crystal	case	theory	net Hirshfeld charge on the first reactant moiety [e]	net unpaired spin population on the atoms from the first reactant
the reactant complex of the gas-phase ligand exchange Ni(tmeda)Cl2 + Al(CH3)3 → Ni(tmeda)(CH3)Cl + Al(CH3)2Cl	triplet; tmeda: tetramethylethylenediamine	ωB97X-V	0.33	1.98